First-principles data

GGA-PBE predicts that Ir₂NbMoO₈ (space group Pm) has a calculated band gap of 0.0 eV.
r2SCAN+rVV10 gives AlB3N4 (space group P-6m2) a calculated band gap of 2.9 eV.